{"formula": "HgMgS₂", "sg": "P3m1, trigonal", "case": "+2% uniaxial strain along [0001], other dimensions held", "xc": "GGA-PBE", "lowest zone-centre optic mode frequency (negative when imaginary) [cm^-1]": 50.51}
{"formula": "Sc2CS", "sg": "R3m", "case": "on the lattice of Ga2CS", "xc": "LDA", "remark": "doubtful", "lowest zone-centre optic mode frequency (negative when imaginary) [cm^-1]": -110.7}
{"formula": "titania-II", "sg": "Pbcn, orthorhombic", "case": "-0.5% uniaxial strain along [001]", "xc": "SevenNet-l3i5+D3(BJ) (machine-learned potential)", "lowest zone-centre optic mode frequency (negative when imaginary) [cm^-1]": 130.4}
{"formula": "Ca₂AgIn", "sg": "Amm2, orthorhombic", "xc": "GGA-PBE", "lowest zone-centre optic mode frequency (negative when imaginary) [cm^-1]": 74.03}
{"formula": "chalcopyrite copper gallium selenide", "xc": "SevenNet-l3i5 (machine-learned potential)", "lowest zone-centre optic mode frequency (negative when imaginary) [cm^-1]": 59.79}
{"formula": "SnCdSe₂", "sg": "P4/mmm, tetragonal", "xc": "GGA-PBEsol", "lowest zone-centre optic mode frequency (negative when imaginary) [cm^-1]": 39.58}
{"formula": "InGaTe₂", "sg": "I222, orthorhombic", "case": "-1.5% biaxial strain in the (001) plane", "xc": "PET-MAD-S 1.6 (machine-learned potential)", "lowest zone-centre optic mode frequency (negative when imaginary) [cm^-1]": -46.30}
{"formula": "RhCuAl", "sg": "P3m1", "case": "at 9 GPa", "xc": "MACE-MPA-0 (machine-learned potential)", "lowest zone-centre optic mode frequency (negative when imaginary) [cm^-1]": 103.3}
{"formula": "full-Heusler NbFe₂Al", "xc": "GGA-PBE", "lowest zone-centre optic mode frequency (negative when imaginary) [cm^-1]": 227.9}
{"formula": "TiSiC2", "sg": "P3m1", "xc": "GGA-PBEsol", "lowest zone-centre optic mode frequency (negative when imaginary) [cm^-1]": 91.70, "orientationally averaged electronic relative permittivity εr,∞": 12.87, "orientationally averaged refractive index in the long-wavelength limit": 3.587}
{"formula": "wurtzite gallium(III) nitride", "case": "+1% biaxial strain in the (0001) plane", "xc": "Stillinger-Weber (force field)", "lowest zone-centre optic mode frequency (negative when imaginary) [cm^-1]": 171.4}
{"formula": "PdTe2", "case": "sheet, -2% biaxial strain in its plane", "xc": "r²SCAN", "lowest zone-centre optic mode frequency (negative when imaginary) [cm^-1]": 64.39}
{"formula": "Al₂CS", "sg": "R3m, rhombohedral", "xc": "PET-MAD-S 1.6 (machine-learned potential)", "lowest zone-centre optic mode frequency (negative when imaginary) [cm^-1]": 153.8}
{"formula": "rutile stannic oxide", "sg": "P4₂/mnm, tetragonal", "case": "+2% biaxial strain in the (110) plane", "xc": "r²SCAN", "lowest zone-centre optic mode frequency (negative when imaginary) [cm^-1]": 138.3}
{"formula": "hcp palladium", "xc": "MEAM (force field)", "lowest zone-centre optic mode frequency (negative when imaginary) [cm^-1]": 86.22}
{"formula": "TiSnS₄", "sg": "P3m1, trigonal", "xc": "PBE+D3(BJ)", "lowest zone-centre optic mode frequency (negative when imaginary) [cm^-1]": 26.97}
{"formula": "Sc₃In₂N₅", "sg": "I4/mmm, tetragonal", "xc": "GGA-PBEsol", "lowest zone-centre optic mode frequency (negative when imaginary) [cm^-1]": 107.3}
{"formula": "nickel(II) oxide", "sg": "P4₂/mmc, tetragonal", "case": "+2% uniaxial strain along [100], other dimensions held", "xc": "LDA", "lowest zone-centre optic mode frequency (negative when imaginary) [cm^-1]": 221.2}
{"formula": "CaGa₂P₂", "sg": "P6₃/mmc, hexagonal", "xc": "WC", "lowest zone-centre optic mode frequency (negative when imaginary) [cm^-1]": 55.30}
{"formula": "NbVSi₂", "sg": "Immm, orthorhombic", "xc": "vdW-DF-cx", "lowest zone-centre optic mode frequency (negative when imaginary) [cm^-1]": -49.20}
{"formula": "SnGe", "sg": "C2/m, monoclinic", "case": "+4.5% biaxial strain in the (010) plane, other dimensions held", "xc": "PET-OMat-S (machine-learned potential)", "lowest zone-centre optic mode frequency (negative when imaginary) [cm^-1]": 33.37}
{"formula": "PbHfO2S", "sg": "P4/mmm", "case": "at 3 GPa", "xc": "GGA-PBEsol", "lowest zone-centre optic mode frequency (negative when imaginary) [cm^-1]": -101.8}
{"formula": "SrCuSb", "sg": "P6₃/mmc, hexagonal", "xc": "GGA-PBEsol", "lowest zone-centre optic mode frequency (negative when imaginary) [cm^-1]": 66.08}
{"formula": "calcium metatantalate", "sg": "P4₂/mnm, tetragonal", "xc": "MACE-MPA-0 (machine-learned potential)", "lowest zone-centre optic mode frequency (negative when imaginary) [cm^-1]": 40.14}